r2SCAN shifted to the HSE06 gap run on AmB4O7 in Pmn2_1 finished: lowest photon energy with direct absorption coefficient α_dir ≥ 1 μm⁻¹ = 3.90 eV, theoretical absorption onset energy minus bandgap = 0.15 eV, lowest photon energy with direct absorption coefficient α_dir ≥ 10 μm⁻¹ = 4.42 eV, α_dir(589 nm) = 0.00 per μm, ideal PCE at 0.5 μm absorber thickness (direct transitions only) = 0.1 %